CaAu4Ag2 (I4/mmm) by HSE06 → volume per atom 19.9 A^3/atom
BaCoIn3 (Pm-3m) by HSE06 → lowest ω_opt(Γ) (< 0 if imaginary) 72.39 cm⁻¹
InAu2Bi (Pm), at 2 GPa by PBEsol → volume per atom 21.9 A^3/atom
La2AuGe (Amm2) by HSE06 → lowest ω_opt(Γ) (< 0 if imaginary) 72.98 cm⁻¹
MgGa4O7 (C2/c) by MACE-MPA-0+D3(BJ) (machine-learned potential) → enthalpy of formation -2.22 eV/atom
PdAu (P-3m1) by LDA → calculated VBM–CBM gap 0.00 eV
Zr2N (R-3m) by r2SCAN → C44 1.26 GPa
Li2AgBiBr6 (R3), (0001) biaxial strain, ε_∥ = +3%, ε_⊥ = 0 by HSE12s → calculated direct band gap 4.053 eV